Q: What does rev-vdW-DF2 give for Rh(acac)(cod) adsorbed on Rh(211) precovered with 5.6 CH3 per nm² (1.78 nm² cell, acac: acetylacetonate, cod: 1,5-cyclooctadiene)?
A: The longest C-O bond length within the adsorbate is 1.35 Å, the longest Rh-C bond length within the adsorbate is 2.23 Å and the C-H bond length within the adsorbate is 1.16 Å.

Task: estimate the rev-vdW-DF2 result for Cu(CH3C(O)CHC(CH2)O) adsorbed on Al/Cu-terminated η2-CuAl(001) (axes b < c < a).
Answer: longest C-O bond length within the adsorbate 1.34 Å